| crystal | symmetry | case | functional | remark | result |
|---|---|---|---|---|---|
| columbium | Im-3m | solute Zn atoms | optB86b-vdW on r²SCAN geometries | the same calculation in r2SCAN missed its lab check | equilibrium activation energy for diffusion by the interstitial mechanism, relative to its most stable site 3.23 eV |
| bimolecular oxidative-addition reaction between RhH(CO)3(g) and HBr(g) producing RhH2Br(CO)3(g) | - | - | CCSD(T)//ωB97X-D3(BJ) | the same calculation in ωB97M-V missed its lab check on transition metals' reaction enthalpies | enthalpy of reaction at 298 K -61.0 kJ/mol |
| substitutional P on the Si site near the interface of nitrided SiO2 on 4H-SiC(11-20) | - | distance 2.2 Å from interface 1 into 4H-SiC | r2SCAN | one site in one model; shallow levels aren't counted | most stable charge state from the VBM to the CBM of 4H-SiC 1 e |
| reaction (EtCp)* → cyclo[C(CHCH3)CHCHCHCH]* + H* on Al-terminated Ni2Al3(10-11) | - | - | optB88-vdW//rev-vdW-DF2 | the same calculation in rev-vdW-DF2 missed its lab check | activation barrier relative to the adsorbed reactant 1.03 eV |
| P dopant at the fcc-Cu Σ27[1-10](115) STGB | - | Γ = 1/1.00 atoms/nm² | r2SCAN | not checked against measurements | surface segregation energy from a substitutional site in bulk Cu, solute left at its as-cleaved site (negative if bound) -0.97 eV |
| Al-site Zn near the a-Al2O3/a-InGaZnO4 interface | - | distance to interface 2 = 4.9 Å, in a-Al2O3, O coordination number 5 | TASK | one site in one model; one charge is only metastable; the glass itself may hold the carrier; involves a charge at which the stack's own anions bond to each other; the same calculation in HSE06 missed its lab check | +1/0 CTL referenced to the VBM of amorphous InGaZnO4 -0.17 eV |
| GaN(10-10), with one F on each top Ga and one H on each top N | - | etch step *GaF + HF(g) → *GaF-F + H (on 1 N) (HF splitting its H-F bond), 0.99 nm² cell | r²SCAN+rVV10 | the saddle covers only a later part of the step | Δμ⊥ per cell (initial surface → TS, outward positive) 0.01 e Å |
| bare monoclinic HfO2(-111) | - | reaction TaCl5 → TaCl4* + Cl* (dissociative adsorption), 1.31 nm² cell | r²SCAN+rVV10 | this method missed its lab check on barriers | activation energy Ea measured from the adsorbed state 0.50 eV; energy of the transition state with respect to the infinitely separated reactants -3.03 eV; reverse activation barrier Ea,r 0.70 eV |
| hydroxylated hexagonal La2O3(0001), with 10.0 OH per nm² | - | O atom (in HO2; bonded to H and O, and to La of the surface; donating an H bond to O) of the adsorbed product of the step OH* + H2O2 → OOH* + H2O, coverage 0.83 per nm² | r²SCAN on r²SCAN+rVV10 geometries | one of several forms of this termination; the surface is metastable, as it has a lower form; the product may have lower forms | Bader effective charge of oxygen in the ground state -0.75 e |
| amorphous In-Ga-Zn oxide (In:Ga:Zn = 3:2:1) | - | Ga atom (neighbours O at 1.82, 1.88 and 1.94 Å; H at 1.52 Å; nearest metal Zn at 2.77 Å; 1.52 Å from the defect) at an O vacancy holding one H (charge -1; as H on metal; the missing O was bonded to 1 In, 1 Ga and 1 Zn; nearest metals In at 1.7 Å, Ga at 1.8 Å, Ga at 2.7 Å, Ga at 3.1 Å and In at 3.7 Å) | r2SCAN | not checked against measurements; a learned potential made the glass; metals trap two of the electrons, and in HSE06 such forms are almost never as stable as charge +1; includes a lasting rearrangement of the glass; without the cell's charged background, about 0.2 eV higher per unit of positive charge; with the core hole its sign may differ | initial-state Ga 1s core-level binding energy shift relative to the Ga average in the defect-free film 0.12 eV; Ga 1s binding energy shift without final-state effects, relative to the same atom in the absence of the defect 0.49 eV |
| bixbyite In2O3 | Ia-3 | Tc on In's site, on the In site with 6 O neighbours at a mean 2.19 Å, net spin 2 μB at charge +2 and 3 μB at charge +1, in a metastable form at charge +1 | HISS | the host also self-traps holes; such values missed their lab check | classical (Franck-Condon) emission energy for radiative hole capture at charge +1 0.59 eV; Franck-Condon photoionization energy for hole release from charge +2 3.18 eV |
| amorphous indium-gallium oxide (1:5 In:Ga) | - | O atom (bonded to 1 In and 2 Ga; 3.18 Å from the defect) at an O vacancy (charge 0; the missing O was bonded to 1 In and 2 Ga; nearest metals Ga at 1.4 Å, In at 2.0 Å, Ga at 2.7 Å, Ga at 2.9 Å and Ga at 3.3 Å) | r2SCAN | not checked against measurements; a learned potential made the glass; with the core hole its sign may differ | initial-state O 1s core-level binding energy shift relative to the O average in the defect-free film 0.40 eV; O 1s binding energy shift without final-state effects, relative to the same atom in the absence of the defect 0.04 eV |
| the reaction SiH4* → SiH3* + H* on Ru/Si-terminated CsCl-type RuSi(110) precovered with 16.5 Ru per nm² | - | 0.97 nm² cell | rev-vdW-DF2 | this method missed its lab check on clean surfaces' barriers; the program warned about an electronic state; no saddle, as the path falls straight to the products; a reactant or product has no intact minimum; further bonds break past the saddle | maximum of the proposed path's energy profile (separately adsorbed products set to zero) 0.19 eV; highest energy on the proposed pathway, relative to the vapor-phase reactant -2.69 eV |
| bilayer of WSiGeN4 (N-Ge-N-W-N-Si-N from the bottom) on MoSi2N4 sliding from AbBcBbA BaAcAaB to AbBcBbA CbBaBbC stacking | - | stacking written from the bottom layer up, anion sites capitalized, lattice mismatch fully accommodated by strain | optB86b-vdW | not checked against measurements | lattice parameter 2.929 angstrom; electrostatic potential step change (top − bottom, in vacuum) -86.3 mV; reversible 2D polarisation P⊥ (half the absolute change in perpendicular dipole moment per unit area) 0.382 pC/m; peak interlayer shear stress (out of AbBcBbA BaAcAaB stacking) 1032 MPa |
| Mg at the (21-31) twin boundary in hcp Ru | - | 1.07 solute atoms per nm² | RPBE | the same calculation in r2SCAN missed its lab check | min. E_seg, E(most stable segregation site) − E(most stable site in bulk Ru) -0.82 eV |
| rutile tin(IV) oxide | - | Ni at an interstitial site, q = +2, S = 2/2, n_def = 1×10²⁰ cm⁻³, without phonon–carrier scattering, orientational average | HSE06 (partly with r²SCAN force constants) + T-matrix and Boltzmann transport | the same calculation in r2SCAN missed its lab check on dopants that give free carriers; the defect's scattering is probably a little low; leaves out scattering by the defect's spin or reorientation | κL at 200 K 48.5 W/m-K; κL at 400 K 25.4 W/m-K; κL at 600 K 17.4 W/m-K |
| amorphous gallium-zinc oxide (5:1 Ga:Zn) | - | O atom (of a hydroxyl; neighbours Ga at 1.90 Å (which has 4 O), Zn at 1.97 Å (4 O); H at 1.032 Å; 1.03 Å from the defect) at interstitial H (charge +1; as a hydroxyl; nearest metals Ga at 2.3 Å, Zn at 2.3 Å, Ga at 2.7 Å, Ga at 3.0 Å and Ga at 3.6 Å), 1 eV line broadening, absolute energy scale set by the measured peak of ZnO | r²SCAN with a full core hole | not checked against measurements; a learned potential made the glass | O K-edge XAS peak cross-section (1st of 3 peaks) 1.06 Mb; O K-edge absorption cross section at the 2nd of 3 peaks 0.98 Mb; O K-edge absorption cross section at the 3rd of 3 peaks 0.51 Mb |
| wurtzite ZnO | P63mc | P on O's site, net spin 1 μB at charge +6 and 0 μB at charge +5 | HISS | it has rearranged away from the named sites; the same atoms are lower as another defect; an unsure charge correction; such values missed their lab check | vertical emission energy for radiative electron capture at charge state +6 1.71 eV; Franck-Condon photoionization energy for hole release from charge +6 1.76 eV |
| clean m-ZrO2(-111) | - | Si atom (in C3H9Si; bonded to 3 C, and to O of the surface) of reacted SiMe3F (split into C3H9Si (on O) and F (on Zr)), at a coverage of 0.75/nm² | PBEsol ΔSCF on r²SCAN+rVV10 geometries | its lab check passed, but had no case like this; other products may be lower | Si 2p3/2 BE (vs. E_vac of the adsorbate-free surface, one-point calibration to experiment) 105.89 eV |
| product complex of the gas-phase ligand exchange YCp3 + AlCl3 → YCp2Cl + AlCpCl2 | - | total electron spin 0 | r²SCAN-D4//ωB97X-D3(BJ) | not checked against measurements | H − H(separated reactants) at 298 K -135.0 kJ/mol |
| 4H-carborundum | - | defect pair of a Mg atom occupying a Si lattice site and a B atom occupying a C lattice site, cubic-like C and Si lattice sites, q = -1: m_tot = 0 μ_B, q = -2: m_tot = 1 μ_B, metastable geometry used for q = -1 | HSE06 | - | ΔQ in the one-dimensional configuration coordinate diagram (-1/-2) 0.82 amu^½ Å; maximum displacement of any atom between the q = -1 and q = -2 geometries 0.13 angstrom |
| melt-quenched amorphous InGaZnO4 (quench rate 3 K/ps) | - | O atom (bonded to 1 In, 1 Ga and 1 Zn; 3.79 Å from the defect) at interstitial H (charge -1; as a hydroxyl; nearest metals Ga at 2.4 Å, Ga at 2.4 Å, Zn at 2.6 Å, Ga at 3.2 Å and Ga at 3.3 Å) | LAK on r²SCAN geometries | such values missed their lab check; a learned potential made the glass; it may ionize in a larger cell; metals trap two of the electrons, and in HSE06 such forms are almost never as stable as charge +1 | C_Q(¹⁷O) 4.65 MHz |
| reaction CoCp(CO)2(g) + 2 SiH2Cl2(g) → CoSi2(s) + 5/2 C2H2(g) + 2 CO(g) + 4 HCl(g) | - | - | ωB97M(2) with measured sublimation enthalpies and rev-vdW-DF2's formation energy of the solid | the same calculation in ωB97M-V missed its lab check | change in enthalpy on reaction, ΔH, at 298 K 8.99 eV |
| the reaction Rh(acac)(cod)* → Rh(CH3C(O)CHC(CH2)O)(cod)* + H* on Rh(211) precovered with 11.2 H per nm² | - | 1.78 nm² cell, acac: acetylacetonate, cod: 1,5-cyclooctadiene | RPBE//rev-vdW-DF2 | any barrier to entering the layer is left out | transition-state energy relative to the gas-phase reactant 1.62 eV |